Calculated properties

* •Si≡C3 center with F added close to the SiO2/4H-SiC{0001} interface of model 3, 0.7 Å into the 4H-SiC from interface 1, the Si face, (0001), of 4H-SiC against SiO2: HSE06 (remark: one site in one model; the site was built around H, so may be tight; a lower structure may be missing; not checked against measurements) binding energy (positive if bound) relative to interstitial F 7.1 Å into the 4H-SiC (Fermi level at the VBM of 4H-SiC) 5.00 eV, binding energy (positive if bound) relative to interstitial F 7.1 Å into the 4H-SiC (Fermi level at mid-gap of 4H-SiC) 6.95 eV, binding energy (positive if bound) relative to interstitial F 7.1 Å into the 4H-SiC (Fermi level at the CBM of 4H-SiC) 5.08 eV